{"formula": "rhombohedral AlF3(10-14)/cubic Rh(111)", "xc": "r²SCAN+rVV10", "remark": "this method missed its lab check", "static εzz of the film (z along the normal)": 5.00}
{"formula": "crystalline IrTa/a-HfO2 gate stack, with 4.5 O/nm² at the interface", "xc": "r2SCAN", "remark": "a learned potential made the glass", "vacuum work function of the electrode cleaved from the insulator [eV]": 5.426, "ideal work of separation with unrelaxed surfaces [J/m2]": 4.016}
{"formula": "Ni(111)/HfO2(210) (polar orthorhombic hafnia type) interface", "xc": "r²SCAN+rVV10", "interfacial spacing d [Å]": 1.61}
{"formula": "PtZn deposited on 3C-SiC(110)", "xc": "r²SCAN with HSE06 band edges", "remark": "this method failed its lab check", "barrier height ΦBn [eV]": 0.68, "barrier height ΦBp [eV]": 1.54}
{"formula": "I4/mmm WSi2(001) on Pm-3m PbTiO3(100)", "xc": "r²SCAN+rVV10", "remark": "this method failed a lab check: work of separation", "work of separation W_sep [J/m2]": 1.92}
{"formula": "VSi2 deposited on InGaAs2(001)", "xc": "r²SCAN with HSE06 band edges", "remark": "this method failed a lab check: a barrier's change between two contacts on one III–V crystal; this method failed a lab check: a barrier's change between two nitrides or other such compounds on Si or Ge", "barrier height ΦBn [eV]": -0.04, "barrier height ΦBp [eV]": 0.56}
{"formula": "Pm-3m BaNbO3(100) on I-42m Cu2ZnSiTe4(001)", "xc": "r²SCAN+rVV10 with HSE06 band edges", "remark": "this method failed a lab check: a barrier's change between two metals on one substrate", "barrier height ΦBn [eV]": -0.01, "barrier height ΦBp [eV]": 0.89}
{"formula": "P42/m La2Pd2O5(110) on F-43m AlP(110)", "xc": "r²SCAN+rVV10 with HSE06 band edges", "valence band offset Ev(La2Pd2O5) − Ev(AlP) [eV]": -0.24, "conduction band offset Ec(La2Pd2O5) − Ec(AlP) [eV]": 0.35}
{"formula": "HfPd3 deposited on 6H-SiC(000-1)", "xc": "r²SCAN with HSE06 band edges", "remark": "this method failed its lab check", "barrier height ΦBn [eV]": 1.05, "barrier height ΦBp [eV]": 1.86}
{"formula": "orthorhombic Cu3Al(001)/tetragonal K2PdCl4(111)", "xc": "r²SCAN+rVV10", "remark": "this method failed a lab check: work of separation", "work of separation W_sep [J/m2]": 0.95}
{"formula": "Bi(0001) on TiO2(001) (brookite structure)", "xc": "r²SCAN+rVV10 with HSE06 band edges", "barrier height ΦBn [eV]": 0.57}
{"formula": "rhombohedral MgPSe3(0001) deposited on rhombohedral YOF(0001)", "xc": "r²SCAN+rVV10 with HSE06 band edges", "valence band offset Ev(MgPSe3) − Ev(YOF) [eV]": 0.53, "conduction band offset Ec(MgPSe3) − Ec(YOF) [eV]": -3.13}
{"formula": "tetragonal ZnSnP2(100) deposited on cubic PbTiO3(100)", "xc": "r²SCAN+rVV10 with HSE06 band edges", "valence band offset Ev(ZnSnP2) − Ev(PbTiO3) [eV]": 0.05, "conduction band offset Ec(ZnSnP2) − Ec(PbTiO3) [eV]": -0.94}
{"formula": "I-42d ZnGeAs2(110) on P-4m2 Ga2AsP(112) [zincblende (110)], fit 2", "xc": "r²SCAN+rVV10", "remark": "not checked against measurements", "valence band offset Ev(ZnGeAs2) − Ev(Ga2AsP) [eV]": 0.28, "conduction band offset Ec(ZnGeAs2) − Ec(Ga2AsP) [eV]": -0.52}
{"formula": "Fm-3m PtIn2(110) on Cmcm CaSO4(100)", "xc": "r²SCAN+rVV10", "remark": "this method failed a lab check: work of separation", "work of separation W_sep [J/m2]": 0.41}
{"formula": "cubic HoMg(100)/tetragonal BaO2(001)", "xc": "r²SCAN+rVV10", "minimum interfacial distance [Å]": 2.18, "interface dipole Δ [eV]": 1.85}
{"formula": "Se substituting for As at the In0.5Al0.5As/In0.5Ga0.5As(001) heterointerface", "case": "1.44·10¹⁴ at./cm²", "xc": "HSE06", "relative energy (As site in bulk-like In0.5Ga0.5As vs. main interface site) [eV]": -0.06, "energy relative to the main interface site (As site, third atomic layer of In0.5Ga0.5As) [eV]": 0.00, "ΔE vs. main interface site (As site, In0.5Ga0.5As atomic layer 1) [eV]": 0.02, "relative energy (As site in bulk-like In0.5Al0.5As vs. main interface site) [eV]": 0.11}
{"formula": "amorphous SiO2/largely crystalline HfO2 with an oxide layer of U (dose 3.6×10¹⁴ cations/cm²)", "xc": "r²SCAN with HSE06's opening", "remark": "a learned potential made the glass; this method failed its lab check", "theoretical slab band gap [eV]": 2.751}
{"formula": "a-Nb0.7Hf0.3O2.35 on 4H-SiC", "xc": "dielectric-dependent PBE0", "remark": "a learned potential made the glass", "theoretical dielectric film band gap (Eg) [eV]": 5.541}
{"formula": "TiN(110)/monolayer WSe2 junction", "xc": "r²SCAN+rVV10", "work of separation without relaxation [J/m2]": 1.064, "height of the monolayer above the substrate surface [Å]": 2.537, "work function Φ of the contact [eV]": 3.081, "vacuum level with the sheet relative to that without it [eV]": 0.841}
{"formula": "InAs/Al0.625Ga0.375Sb on InAs(110)", "xc": "HSE06+SOC", "conduction band offset Ec(Al0.625Ga0.375Sb) − Ec(InAs) [eV]": 1.334, "valence band offset Ev(InAs) − Ev(Al0.625Ga0.375Sb) [eV]": -0.407, "theoretical band gap Eg of InAs [eV]": 0.300, "theoretical band gap Eg of Al0.625Ga0.375Sb [eV]": 1.227}
{"formula": "orthorhombic PtSi(100)/orthorhombic BaPbO3(110)", "xc": "r²SCAN+rVV10", "minimum interfacial distance [Å]": 1.56, "interface dipole Δ [eV]": -0.26}
{"formula": "Au2Ga on β-Ga2O3(100)", "xc": "r²SCAN with HSE06 band edges", "remark": "this method failed its lab check", "barrier height ΦBn [eV]": 0.38, "barrier height ΦBp [eV]": 3.81}
{"formula": "Na(110) on Mo2C(101) (ζ-Fe2N structure)", "xc": "r²SCAN+rVV10", "interfacial spacing d [Å]": 1.90}
{"formula": "MoS2 on MoO3", "xc": "r²SCAN+rVV10 with HSE06 band edges", "remark": "unreliable, as it has next to no gap", "conduction band offset Ec(MoS2) − Ec(MoO3) [eV]": 1.502}
{"formula": "InAs/Al0.6875Ga0.3125P0.1875Sb0.8125 on InAs(001)", "xc": "HSE06+SOC", "conduction band offset Ec(Al0.6875Ga0.3125P0.1875Sb0.8125) − Ec(InAs) [eV]": 1.182, "valence band offset Ev(InAs) − Ev(Al0.6875Ga0.3125P0.1875Sb0.8125) [eV]": -0.244, "theoretical band gap Eg of InAs [eV]": 0.300, "theoretical band gap Eg of Al0.6875Ga0.3125P0.1875Sb0.8125 [eV]": 1.238}
{"formula": "monoclinic MoO2(010)/rhombohedral Ni3S2(10-11)", "xc": "r²SCAN+rVV10", "work of separation W_sep [J/m2]": 0.66, "minimum interfacial distance [Å]": 1.92, "ΔΦ (MoO2 relative to Ni3S2) [eV]": 1.45}
{"formula": "Ca3Sr on amorphous Al2O3", "xc": "r2SCAN", "remark": "a learned potential made the glass", "vacuum work function of the electrode cleaved from the insulator [eV]": 2.717}
{"formula": "Na deposited on 6H-SiC(0001)", "xc": "r²SCAN with HSE06 band edges", "remark": "this method failed its lab check", "barrier height ΦBn [eV]": 1.28, "barrier height ΦBp [eV]": 1.63}
{"formula": "largely disordered V3Y/a-Al2O3 gate stack", "xc": "r2SCAN", "remark": "a learned potential made the glass; this method failed its lab check", "effective work function [eV]": 3.468}
{"formula": "IrTe2 on 4H-SiC(0001)", "xc": "r2SCAN", "interfacial energy γ [J/m2]": 1.03}
{"formula": "P42/mmc PtS(101) on F-43m LiAlSi(110)", "xc": "r²SCAN+rVV10 with HSE06 band edges", "valence band offset Ev(PtS) − Ev(LiAlSi) [eV]": -0.82, "conduction band offset Ec(PtS) − Ec(LiAlSi) [eV]": 0.28}